Compound; Symmetry; Case; Theory; Remark; γ_surf [J/m2]
MgScCu2Ga2; P-3m1; (11-20) surface, 4.2 Å film; PBEsol; -; 1.41
Co5Ir (010) surface; Cm; 3.8 Å thick; SevenNet-0 (machine-learned potential); -; 2.62
germanium disulfide (100) surface; Fdd2; 9.2 Å thick; r²SCAN; -; 0.46
ordered HgS0.4Te0.6 (100) surface; I-4m2; 8.9 Å thick; HSE06; doubtful: it includes the strain energy of another functional's geometry; 0.11
FeZr2Si2 (010) surface; C2/m; 3.9 Å thick; HSE06; doubtful: it includes the strain energy of another functional's geometry; 2.58
RuMo2Te4 (010) surface; P-1; 13.9 Å thick; r²SCAN; -; 0.25
CuPS (010) surface; Pnma; 7.1 Å thick; r²SCAN; -; 0.54
AuLaSrGe (110) surface; F-43m; 10.6 Å thick; r²SCAN+SOC; doubtful: it includes the strain energy of another functional's geometry; 0.70
CaSnF6; Fm-3m; (001) surface, 4.2 Å film; PBEsol; -; 0.33
AlRh2Mo (110) surface; P4/mmm; 7.9 Å thick; r²SCAN; -; 2.59
GaNiZr4 (101) surface; P4/mcc; 8.2 Å thick; r²SCAN; -; 1.76
SnAu2BaSb (100) surface; I-4m2; 7.1 Å thick; PBEsol; -; 0.71
AlAu2Sr2 (100) surface; Fdd2; 5.4 Å thick; PBEsol; -; 0.79
CaAuCuGe2; I-4m2; (100) surface, 6.3 Å film; PBEsol; -; 1.03
Zr2Ni2Au; P4/mbm; (100) surface, 10.4 Å film; vdW-DF-cx; doubtful: it includes the strain energy of another functional's geometry; 2.47
MoCr; Pm-3m; (110) surface, 10.5 Å film; HSE06; doubtful: it includes the strain energy of another functional's geometry; 3.49